Simulation summary

1. reaction Ru(dmbd)(CO)3(g) + 6 AlH3(N(CH3)3)(g) → RuAl6(s) + dmbd(g) + 6 N(CH3)3(g) + 3 CO(g) + 9 H2(g), dmbd: 2,3-dimethylbutadiene: RPBE//rev-vdW-DF2 (remark: this method missed its lab check, putting depositions too far uphill) ΔE_rxn (electronic) -0.98 eV, reaction free energy at 200 °C with each gas at 1 bar -8.69 eV, reaction free energy at 300 °C with each gas at 1 bar -10.18 eV, reaction free energy at 400 °C with each gas at 1 bar -11.67 eV
2. the reaction Ir(EtCp)(cod)(g) + 9/4 (CH3)3CNH2(g) → Ir(s) + 87/8 C2H4(g) + 9/4 HCN(g), cod: 1,5-cyclooctadiene: rev-vdW-DF2 (remark: this method missed its lab check, putting depositions too far uphill) ΔE_rxn (electronic) 11.59 eV, reaction free energy at 200 °C with each gas at 1 bar 2.48 eV, reaction free energy at 300 °C with each gas at 1 bar 0.80 eV, reaction free energy at 400 °C with each gas at 1 bar -0.86 eV
3. the reaction 2 MoOCl3(g) + 2/3 B2H6(g) → Mo(s) + MoO2Cl2(g) + 4/3 BCl3(g) + 2 H2(g): optB88-vdW//rev-vdW-DF2 (remark: this method missed its lab check, putting depositions too far uphill) ΔE_rxn (electronic) -1.28 eV, reaction free energy at 200 °C with each gas at 1 bar -2.06 eV, reaction free energy at 300 °C with each gas at 1 bar -2.17 eV, reaction free energy at 400 °C with each gas at 1 bar -2.29 eV
4. reaction Ru(MeCp)2(g) + 24 H2O(g) → Ru(s) + 12 CO2(g) + 31 H2(g): RPBE//rev-vdW-DF2 (remark: this method missed its lab check, putting depositions too far uphill) ΔE_rxn (electronic) 9.91 eV, reaction free energy at 200 °C with each gas at 1 bar -4.60 eV, reaction free energy at 300 °C with each gas at 1 bar -6.49 eV, reaction free energy at 400 °C with each gas at 1 bar -8.47 eV